At the r²SCAN level, Au$_{6}$PtPd$_{2}$ [C2/m] shows a shortest Au–Au distance of 2.75 angstrom, a nearest-neighbour Pd–Au distance of 2.77 angstrom and a nearest-neighbour Pt–Au distance of 2.81 angstrom.

According to r²SCAN, RuLaF$_{6}$ [Fm$\bar{3}$m] has a nearest-neighbour Ru–F distance of 1.99 angstrom and a nearest-neighbour La–F distance of 2.33 angstrom.

According to r2SCAN+U, PuSr$_{2}$O$_{4}$ [Pbam] has a nearest-neighbour Pu–O distance of 2.17 angstrom and a nearest-neighbour Sr–O distance of 2.49 angstrom.

According to r²SCAN, InHg$_{10}$Ba$_{3}$ [Immm] has a shortest Hg–Hg distance of 2.89 angstrom, a nearest-neighbour Hg–In distance of 3.05 angstrom and a nearest-neighbour Ba–Hg distance of 3.51 angstrom.